orthorhombic As4 Ba1 Sr2 (space group Fdd2) | r2SCAN+rVV10 | root-mean-square displacement of barium atoms along a at 298 K 0.109 Å | square root of the b-axis mean-square displacement of Ba at 298 K 0.116 Å | rms displacement of Ba along c at 298 K 0.089 Å | root-mean-square displacement of strontium atoms along a at 298 K 0.109 Å | square root of the b-axis mean-square displacement of Sr at 298 K 0.099 Å | rms displacement of Sr along c at 298 K 0.120 Å
Li2(BH4)(NH2) (space group R-3) | r2SCAN meta-GGA | rms displacement of Li along c at 298 K 0.181 Å | 298 K rms displacement ⟨u_⊥c²⟩^(1/2) of lithium atoms 0.158 Å | rms displacement of B along c at 298 K 0.167 Å | 298 K rms displacement ⟨u_⊥c²⟩^(1/2) of boron atoms 0.152 Å | rms displacement of N along c at 298 K 0.166 Å | 298 K rms displacement ⟨u_⊥c²⟩^(1/2) of nitrogen atoms 0.148 Å
orthorhombic As1 Cr1 S3 (space group Pnma) | r2SCAN+rVV10 | root-mean-square displacement of sulfur atoms along a at 298 K 0.116 Å | square root of the b-axis mean-square displacement of S at 298 K 0.083 Å | rms displacement of S along c at 298 K 0.105 Å
orthorhombic Ba1 Cu2 O4 Sr1 (space group Amm2) | r2SCAN meta-GGA | root-mean-square displacement of barium atoms along a at 298 K 0.079 Å | square root of the b-axis mean-square displacement of Ba at 298 K 0.084 Å | rms displacement of Ba along c at 298 K 0.080 Å | root-mean-square displacement of strontium atoms along a at 298 K 0.092 Å | square root of the b-axis mean-square displacement of Sr at 298 K 0.096 Å | rms displacement of Sr along c at 298 K 0.085 Å